Computed values

| Compound | Space group | Functional | Result | experiment |
|---|---|---|---|---|
| La4Co3Al16 | P4/mmm, tetragonal | r2SCAN meta-GGA | absorptive part of the interband relative permittivity at 0.5 eV 34; absorptive part of the interband relative permittivity at 0.75 eV 36; absorptive part of the interband relative permittivity at 1 eV 39; absorptive part of the interband relative permittivity at 1.25 eV 33; absorptive part of the interband relative permittivity at 1.5 eV 27; absorptive part of the interband relative permittivity at 2 eV 26 | - |
| Ga2Se3 | I41md | HSE06 hybrid DFT | theoretical E_g^dir 2.81 eV; theoretical band gap with SOC 2.71 eV | Ga2Se3 (α, sphalerite, F-43m): smallest direct gap = 2.1 eV; Ga2Se3 (β, Cc): band gap = 1.96 eV (300 K, indirect, electroabsorption) |
| GdTlPo2 | R-3m, rhombohedral | r²SCAN+rVV10 | magnitude of the spin contribution to the gadolinium magnetic moment in the presence of SOC 7.02 μ_B | - |
| Mn3CoPd12 | P4/mmm, tetragonal | r2SCAN meta-GGA | net magnetic moment μ 1.13 μB per atom | - |
| CaMg2Ag3 | P4/mmm | r2SCAN meta-GGA | C11 65.9 GPa; C12 53.3 GPa; C13 46.1 GPa; C33 94.5 GPa; C44 31.8 GPa; C66 44.1 GPa | - |
| Tb3Co2Ge4 | C2/m, monoclinic | r2SCAN meta-GGA | cell volume per atom 18.9 Å^3/atom | - |
| trimanganese diphosphide (Mn3P2) | Pnma, orthorhombic | r2SCAN meta-GGA | cell volume per atom 14.2 Å^3/atom | - |
| FeRuRhGe | F-43m | r2SCAN meta-GGA | absorptive part of the interband relative permittivity at 3 eV 19; absorptive part of the interband relative permittivity at 5 eV 8.2 | - |